Computed values

5-ML WSe2 with AbA/CaC/AcA/CaC/AbA interlayer registry, stacking sequence read from the bottom up, capital letters denote anions by r²SCAN+rVV10 (remark: not checked against measurements) => mean electrostatic potential at layer 2's atoms minus layer 1's (from the bottom) 53.8 mV, electron transfer upward from layer 1 to layer 2 -1.49 ×10¹² cm⁻², mean electrostatic potential at layer 3's atoms minus layer 2's (from the bottom) 0.6 mV, electron transfer upward from layer 2 to layer 3 0.01 ×10¹² cm⁻², mean electrostatic potential at layer 4's atoms minus layer 3's (from the bottom) -0.6 mV, electron transfer upward from layer 3 to layer 4 -0.01 ×10¹² cm⁻²
5-layer stack of WS2 in AbA CaC BcB CaC AcA stacking, stacking sequence read from the bottom up, capital letters denote anions by DFT (LDA) (remark: not checked against measurements) => mean electrostatic potential at layer 2's atoms minus layer 1's (from the bottom) 91.0 mV, mean electrostatic potential at layer 3's atoms minus layer 2's (from the bottom) 78.2 mV, mean electrostatic potential at layer 4's atoms minus layer 3's (from the bottom) -78.4 mV, mean electrostatic potential at layer 5's atoms minus layer 4's (from the bottom) -13.0 mV
multilayer MoS2 with 4 layers in AbA–BcB–CbC–BcB registry, stacking sequence read from the bottom up, capital letters denote anions by r²SCAN+rVV10 (remark: not checked against measurements) => mean electrostatic potential at layer 2's atoms minus layer 1's (from the bottom) -47.5 mV, electron transfer upward from layer 1 to layer 2 1.70 ×10¹² cm⁻², mean electrostatic potential at layer 3's atoms minus layer 2's (from the bottom) -1.2 mV, electron transfer upward from layer 2 to layer 3 -0.02 ×10¹² cm⁻², mean electrostatic potential at layer 4's atoms minus layer 3's (from the bottom) -7.3 mV, electron transfer upward from layer 3 to layer 4 0.07 ×10¹² cm⁻²
5-layer stack of BN in Ab Bc Cb Ac Cb stacking, stacking sequence read from the bottom up, capital letters denote anions by rev-vdW-DF2 with spin-orbit coupling (remark: not checked against measurements) => mean electrostatic potential at layer 2's atoms minus layer 1's (from the bottom) 161.1 mV, mean electrostatic potential at layer 3's atoms minus layer 2's (from the bottom) 1.4 mV, mean electrostatic potential at layer 4's atoms minus layer 3's (from the bottom) -135.7 mV, mean electrostatic potential at layer 5's atoms minus layer 4's (from the bottom) 103.0 mV